Compound, Symmetry, Theory, Density of states within about 0.2 eV of the Fermi energy [states/eV per atom]
Pt2InP, Pmn21, GGA-PBEsol, 0.313